Compound  Space group  System  Theory  Remark  Result
aluminum nitride  -  neutral vacant aluminum site (Va_Al), 48 atoms/cell  r²SCAN  -  net spin moment of the cell 3 μB; largest spin moment on one atom 0.484 μB
Ga2Al2SbAs3  P-4m2  Ge substituting for Sb, 1 in 4  LDA  doubtful  net spin moment of the cell 0.273 μB; largest spin moment on one atom 0.114 μB
orthorhombic Cd3CoS4  Amm2, no. 38  neutral vacant cobalt site (Va_Co), 32 atoms/cell  PBE  doubtful: the moment doesn't fit the electron count, so bands are partly filled on this k-mesh  net spin moment of the cell 7.595 μB; largest spin moment on one atom 2.009 μB
orthorhombic NaCoF4  Cmmm, no. 65  oxygen substitutional on fluorine (O_F) (next to 1 Co), dopant: O, 25%  LDA  -  net spin moment of the cell 3 μB; largest spin moment on one atom 1.962 μB
trigonal TiMoN2  P3m1, no. 156  oxygen substitutional on nitrogen (O_N) (site 2 of 4), dopant: O, 25%  PBE  doubtful  net spin moment of the cell 0.000 μB
Mg2InGa3O8  R-3m  neutral Mg vacancy, 28-atom cell  PBEsol  -  net spin moment of the cell 2 μB; largest spin moment on one atom 0.389 μB
scheelite lanthanum niobate  -  calcium substitutional on lanthanum (Ca_La), substituted fraction x = 1/4  r²SCAN  -  net spin moment of the cell 1 μB; largest spin moment on one atom 0.092 μB
HfZr3O8  I-42m  Y substituting for Zr (site 2 of 2), 16.7% Y  r²SCAN  -  net spin moment of the cell 0.999 μB; largest spin moment on one atom 0.118 μB
tetragonal ScGa2AlN4  P-42m, no. 111  germanium substitutional on aluminum (Ge_Al), substituted fraction x = 1/4  PBE  doubtful  net spin moment of the cell 0.318 μB; largest spin moment on one atom 0.008 μB
rhombohedral BTO  R3m, no. 160  nitrogen substitutional on oxygen (N_O), dopant: N, 4.76%  PBE+U  -  net spin moment of the cell 1 μB; largest spin moment on one atom 0.730 μB
MoSTe  -  antimony substitutional on tellurium (Sb_Te) in a sheet, dopant: Sb, 8.33%  PBE  doubtful  net spin moment of the cell 0.498 μB; largest spin moment on one atom 0.048 μB
wurtzite MgTe  P63mc  neutral Li interstitial, 36-atom cell  r²SCAN  -  net spin moment of the cell 0.996 μB; largest spin moment on one atom 0.026 μB
monoclinic GeSi6  Cm, no. 8  neutral vacant silicon site (Va_Si) (site 1 of 12), 42 atoms/cell  r²SCAN  doubtful  net spin moment of the cell 0.126 μB; largest spin moment on one atom 0.022 μB
rhombohedral CdHgSTe  R3m, no. 160  bismuth substitutional on tellurium (Bi_Te), substituted fraction x = 1/7  HSE06  doubtful  net spin moment of the cell 1 μB
NiCrO4  Cmcm  Nb substituting for Cr, 25% Nb  WC  -  net spin moment of the cell 7 μB; largest spin moment on one atom 1.305 μB
AlBN2  P3m1  Pb substituting for Al, 1 in 9  r²SCAN  -  net spin moment of the cell 1 μB; largest spin moment on one atom 0.290 μB
orthorhombic iron(III) niobate  F222, no. 22  cobalt substitutional on iron (Co_Fe), substituted fraction x = 1/6  PBE+U  -  net spin moment of the cell 1 μB; largest spin moment on one atom 4.130 μB
monoclinic Ge3Si7  Cm, no. 8  magnesium substitutional on silicon (Mg_Si) (site 2 of 7), substituted fraction x = 1/21  PBEsol  doubtful: the moment doesn't fit the electron count, so bands are partly filled on this k-mesh  net spin moment of the cell 0.871 μB; largest spin moment on one atom 0.068 μB
trigonal WMo3Se3Te5  P3m1, no. 156  neutral vacant selenium site (Va_Se) (site 3 of 3), 36 atoms/cell  r²SCAN+rVV10  doubtful  net spin moment of the cell 0.121 μB; largest spin moment on one atom 0.036 μB
LaCuOSe  P4/nmm  neutral Cu-on-Se antisite, 32-atom cell  PBE  -  net spin moment of the cell 1 μB; largest spin moment on one atom 0.183 μB
tetragonal RbMg2AsSe  I-4m2, no. 119  neutral vacant arsenic site (Va_As), 25-atom supercell, -1% in-plane biaxial strain, (001)-oriented in the ordered crystal's frame  PBEsol  doubtful  net spin moment of the cell 0.403 μB; largest spin moment on one atom 0.018 μB
trigonal Mg2Zn4S3Te3  P3m1, no. 156  phosphorus substitutional on sulfur (P_S) (site 2 of 3), substituted fraction x = 1/9  PBEsol  doubtful  net spin moment of the cell 0.221 μB; largest spin moment on one atom 0.029 μB
rhombohedral yttrium orthoaluminate  R32, no. 155  nitrogen substitutional on oxygen (N_O) (next to 2 Al and 2 Y), dopant: N, 16.7%  mBJ  -  net spin moment of the cell 1 μB; largest spin moment on one atom 0.566 μB
orthorhombic WMoO6  Amm2, no. 38  neutral hydrogen interstitial (H_i), 32 atoms/cell  PBE  doubtful  net spin moment of the cell 0.000 μB; largest spin moment on one atom 0.000 μB